Relaxed structures from a DFT study of BH2 adsorbed on Ir(211) precovered with 12.8 F per nm²

They can include metastable forms and reference structures, such as a clean host or a free molecule. Learned potentials proposed many of the starting structures, and made any amorphous part.

A slab (BF14H2Ir72), relaxed in rev-vdW-DF2 with the first 36 atoms held:
89
Lattice="10.5678 0 0 -2.1136 10.3543 0 0 0 25" pbc="T T F"
Ir 9.511 0.863 6
Ir 7.397 2.589 6
Ir 5.284 4.314 6
Ir 3.17 6.04 6
Ir 1.057 7.766 6
Ir -1.057 9.492 6
Ir 3.523 0 6.788
Ir 1.409 1.726 6.788
Ir -0.705 3.451 6.788
Ir 7.75 5.177 6.788
Ir 5.636 6.903 6.788
Ir 3.523 8.629 6.788
Ir 5.988 0.863 7.575
Ir 3.875 2.589 7.575
Ir 1.761 4.314 7.575
Ir -0.352 6.04 7.575
Ir 8.102 7.766 7.575
Ir 5.988 9.492 7.575
Ir 0 0 8.363
Ir 8.454 1.726 8.363
Ir 6.341 3.451 8.363
Ir 4.227 5.177 8.363
Ir 2.114 6.903 8.363
Ir 0 8.629 8.363
Ir 2.466 0.863 9.151
Ir 0.352 2.589 9.151
Ir 8.806 4.314 9.151
Ir 6.693 6.04 9.151
Ir 4.579 7.766 9.151
Ir 2.466 9.492 9.151
Ir 7.045 0 9.938
Ir 4.932 1.726 9.938
Ir 2.818 3.451 9.938
Ir 0.705 5.177 9.938
Ir -1.409 6.903 9.938
Ir 7.045 8.629 9.938
Ir 9.501 0.842 10.724
Ir 7.375 2.557 10.735
Ir 5.284 4.295 10.701
Ir 3.147 6.023 10.714
Ir 1.037 7.754 10.714
Ir -1.08 9.477 10.72
Ir 3.511 0.001 11.465
Ir 1.396 1.726 11.508
Ir 9.858 3.436 11.502
Ir 7.752 5.157 11.489
Ir 5.611 6.88 11.489
Ir 3.519 8.595 11.474
Ir 6.019 0.873 12.343
Ir 3.877 2.581 12.311
Ir 1.771 4.31 12.345
Ir -0.349 6.032 12.283
Ir 8.114 7.787 12.346
Ir 5.962 9.482 12.302
Ir 0.04 0.043 13.035
Ir 6.368 3.494 13.04
Ir 4.208 5.151 13.031
Ir 2.14 6.94 13.04
Ir 0.046 8.695 13.033
Ir 8.515 1.771 13.054
Ir 2.485 9.5 13.741
Ir 2.499 0.872 13.789
Ir 0.382 2.637 13.809
Ir 8.828 4.338 13.796
Ir 6.637 5.996 13.8
Ir 4.569 7.73 13.804
Ir 4.849 1.626 14.591
Ir 2.896 3.449 14.591
Ir 0.629 5.172 14.597
Ir 4.822 10.183 14.625
Ir 8.996 6.806 14.695
Ir 6.953 8.452 14.69
F 8.21 1.411 15.086
F 6.133 3.18 15.132
F 1.808 6.828 15.122
F -0.283 8.346 15.102
F 8.192 10.035 15.087
H 6.241 5.515 15.338
F 2.182 0.457 15.646
F 8.48 3.895 15.644
F 4.232 7.176 15.647
F 0.109 2.234 15.665
B 7.179 6.636 15.762
F 1.905 4.404 16.119
F 5.791 0.667 16.211
F 3.798 2.608 16.226
F -0.475 5.915 16.237
F 5.86 9.307 16.244
H 7.027 6.452 16.934

A slab (BF14H2Ir72), relaxed in rev-vdW-DF2 with the first 36 atoms held:
89
Lattice="10.5678 0 0 -2.1136 10.3543 0 0 0 25" pbc="T T F"
Ir 9.511 0.863 6
Ir 7.397 2.589 6
Ir 5.284 4.314 6
Ir 3.17 6.04 6
Ir 1.057 7.766 6
Ir -1.057 9.492 6
Ir 3.523 0 6.788
Ir 1.409 1.726 6.788
Ir -0.705 3.451 6.788
Ir 7.75 5.177 6.788
Ir 5.636 6.903 6.788
Ir 3.523 8.629 6.788
Ir 5.988 0.863 7.575
Ir 3.875 2.589 7.575
Ir 1.761 4.314 7.575
Ir -0.352 6.04 7.575
Ir 8.102 7.766 7.575
Ir 5.988 9.492 7.575
Ir 0 0 8.363
Ir 8.454 1.726 8.363
Ir 6.341 3.451 8.363
Ir 4.227 5.177 8.363
Ir 2.114 6.903 8.363
Ir 0 8.629 8.363
Ir 2.466 0.863 9.151
Ir 0.352 2.589 9.151
Ir 8.806 4.314 9.151
Ir 6.693 6.04 9.151
Ir 4.579 7.766 9.151
Ir 2.466 9.492 9.151
Ir 7.045 0 9.938
Ir 4.932 1.726 9.938
Ir 2.818 3.451 9.938
Ir 0.705 5.177 9.938
Ir -1.409 6.903 9.938
Ir 7.045 8.629 9.938
Ir 9.508 0.854 10.677
Ir 7.37 2.577 10.716
Ir 5.264 4.298 10.728
Ir 3.148 6.019 10.729
Ir 1.041 7.745 10.723
Ir -1.053 9.474 10.702
Ir 3.521 0.001 11.505
Ir 1.388 1.716 11.502
Ir 9.841 3.421 11.51
Ir 7.754 5.157 11.493
Ir 5.617 6.9 11.482
Ir 3.496 8.623 11.506
Ir 3.853 2.594 12.336
Ir -0.342 6.006 12.302
Ir 8.151 7.788 12.31
Ir 5.976 9.499 12.273
Ir 5.991 0.877 12.359
Ir 1.746 4.295 12.362
Ir 8.45 1.699 13.018
Ir 4.257 5.234 13.049
Ir 0.045 8.683 13.039
Ir 8.447 10.335 13.009
Ir 6.372 3.507 13.053
Ir 2.15 6.95 13.052
Ir 2.427 0.869 13.808
Ir 0.309 2.55 13.814
Ir 8.812 4.294 13.808
Ir 6.682 6.058 13.791
Ir 4.587 7.801 13.784
Ir 2.491 9.54 13.804
Ir 7.183 0.025 14.588
Ir 4.813 1.673 14.624
Ir 2.711 3.325 14.622
Ir 0.593 5.047 14.63
Ir 7.054 8.627 14.558
Ir 9.025 6.833 14.69
F 6.058 3.267 15.126
F 3.983 4.918 15.118
F 1.886 6.612 15.094
F -0.21 8.311 15.102
H 6.276 5.656 15.352
F 2.003 0.401 15.625
F -0.151 1.989 15.602
F 8.437 3.818 15.645
B 7.22 6.782 15.727
F 4.34 7.491 15.682
F 2.198 9.138 15.657
F 6.083 0.839 16.12
F 1.603 4.117 16.221
F -0.499 5.923 16.231
F 6.314 9.744 16.163
F 3.746 2.393 16.251
H 7.033 6.703 16.907

A slab (BF14H2Ir72), relaxed in rev-vdW-DF2 with the first 36 atoms held:
89
Lattice="10.5678 0 0 -2.1136 10.3543 0 0 0 25" pbc="T T F"
Ir 9.511 0.863 6
Ir 7.397 2.589 6
Ir 5.284 4.314 6
Ir 3.17 6.04 6
Ir 1.057 7.766 6
Ir -1.057 9.492 6
Ir 3.523 0 6.788
Ir 1.409 1.726 6.788
Ir -0.705 3.451 6.788
Ir 7.75 5.177 6.788
Ir 5.636 6.903 6.788
Ir 3.523 8.629 6.788
Ir 5.988 0.863 7.575
Ir 3.875 2.589 7.575
Ir 1.761 4.314 7.575
Ir -0.352 6.04 7.575
Ir 8.102 7.766 7.575
Ir 5.988 9.492 7.575
Ir 0 0 8.363
Ir 8.454 1.726 8.363
Ir 6.341 3.451 8.363
Ir 4.227 5.177 8.363
Ir 2.114 6.903 8.363
Ir 0 8.629 8.363
Ir 2.466 0.863 9.151
Ir 0.352 2.589 9.151
Ir 8.806 4.314 9.151
Ir 6.693 6.04 9.151
Ir 4.579 7.766 9.151
Ir 2.466 9.492 9.151
Ir 7.045 0 9.938
Ir 4.932 1.726 9.938
Ir 2.818 3.451 9.938
Ir 0.705 5.177 9.938
Ir -1.409 6.903 9.938
Ir 7.045 8.629 9.938
Ir 9.5 0.845 10.722
Ir 7.382 2.561 10.734
Ir 5.287 4.293 10.698
Ir 3.162 6.025 10.685
Ir 1.035 7.765 10.697
Ir -1.076 9.478 10.725
Ir 1.405 1.725 11.504
Ir 9.856 3.435 11.506
Ir 7.747 5.157 11.488
Ir 5.607 6.891 11.488
Ir 3.5 8.599 11.507
Ir 1.413 10.343 11.504
Ir 3.882 2.58 12.293
Ir 1.768 4.322 12.344
Ir -0.343 6.035 12.266
Ir 5.955 9.47 12.301
Ir 6.001 0.844 12.365
Ir 8.11 7.801 12.351
Ir 0.043 0.064 13.041
Ir 6.375 3.488 13.046
Ir 4.21 5.155 13.009
Ir 2.095 6.884 13.009
Ir 0.04 8.682 13.032
Ir 8.505 1.769 13.054
Ir 2.5 0.898 13.791
Ir 0.391 2.636 13.799
Ir 8.838 4.347 13.789
Ir 6.631 6 13.794
Ir 4.542 7.714 13.809
Ir 2.483 9.462 13.812
Ir 4.846 1.664 14.609
Ir 2.942 3.474 14.581
Ir 0.69 5.302 14.574
Ir 4.865 10.183 14.63
Ir 9.005 6.804 14.682
Ir 6.939 8.446 14.697
F 8.239 1.422 15.096
F -0.32 8.366 15.091
F 8.176 10.04 15.083
F 6.128 3.214 15.155
H 6.234 5.514 15.328
F 2.138 0.5 15.633
F 4.136 7.131 15.621
F 2.097 8.959 15.628
F 0.163 2.345 15.684
F 8.534 3.922 15.65
B 7.193 6.625 15.757
F 2.257 4.933 15.896
F 5.837 0.734 16.176
F -0.349 5.96 16.228
F 3.696 2.641 16.261
F 5.86 9.286 16.266
H 7.043 6.431 16.928

A slab (F14Ir72), relaxed in rev-vdW-DF2 with the first 36 atoms held:
86
Lattice="10.5678 0 0 -2.1136 10.3543 0 0 0 25" pbc="T T F"
Ir 9.511 0.863 6
Ir 7.397 2.589 6
Ir 5.284 4.314 6
Ir 3.17 6.04 6
Ir 1.057 7.766 6
Ir -1.057 9.492 6
Ir 3.523 0 6.788
Ir 1.409 1.726 6.788
Ir -0.705 3.451 6.788
Ir 7.75 5.177 6.788
Ir 5.636 6.903 6.788
Ir 3.523 8.629 6.788
Ir 5.988 0.863 7.575
Ir 3.875 2.589 7.575
Ir 1.761 4.314 7.575
Ir -0.352 6.04 7.575
Ir 8.102 7.766 7.575
Ir 5.988 9.492 7.575
Ir 0 0 8.363
Ir 8.454 1.726 8.363
Ir 6.341 3.451 8.363
Ir 4.227 5.177 8.363
Ir 2.114 6.903 8.363
Ir 0 8.629 8.363
Ir 2.466 0.863 9.151
Ir 0.352 2.589 9.151
Ir 8.806 4.314 9.151
Ir 6.693 6.04 9.151
Ir 4.579 7.766 9.151
Ir 2.466 9.492 9.151
Ir 7.045 0 9.938
Ir 4.932 1.726 9.938
Ir 2.818 3.451 9.938
Ir 0.705 5.177 9.938
Ir -1.409 6.903 9.938
Ir 7.045 8.629 9.938
Ir 9.499 0.846 10.728
Ir 7.382 2.559 10.738
Ir 5.283 4.289 10.7
Ir 3.158 6.029 10.685
Ir 1.035 7.764 10.703
Ir -1.084 9.466 10.731
Ir 1.401 1.713 11.507
Ir 9.859 3.432 11.508
Ir 7.747 5.152 11.473
Ir 5.603 6.886 11.469
Ir 3.496 8.603 11.511
Ir 1.402 10.335 11.509
Ir 3.882 2.582 12.299
Ir 1.775 4.32 12.347
Ir -0.341 6.03 12.264
Ir 8.098 7.794 12.328
Ir 5.952 9.475 12.3
Ir 5.996 0.848 12.372
Ir 4.225 5.156 13.018
Ir 2.096 6.879 13.016
Ir 0.037 0.062 13.065
Ir 8.5 1.77 13.06
Ir 6.378 3.508 13.057
Ir 0.039 8.673 13.061
Ir 2.499 0.893 13.793
Ir 0.385 2.633 13.801
Ir 8.819 4.362 13.787
Ir 6.681 6.06 13.753
Ir 4.566 7.694 13.805
Ir 2.48 9.456 13.816
Ir 4.848 1.675 14.617
Ir 2.937 3.474 14.587
Ir 0.672 5.29 14.571
Ir 9.021 6.819 14.567
Ir 6.939 8.45 14.592
Ir 4.864 10.162 14.629
F 8.238 1.408 15.096
F 6.107 3.275 15.144
F -0.345 8.388 15.125
F 8.196 10.02 15.105
F 2.147 0.514 15.64
F 8.512 3.942 15.643
F 4.168 7.079 15.605
F 2.108 8.95 15.634
F 0.155 2.349 15.686
F 2.21 4.896 15.918
F 5.861 0.734 16.169
F -0.422 5.972 16.189
F 5.894 9.172 16.227
F 3.716 2.625 16.255
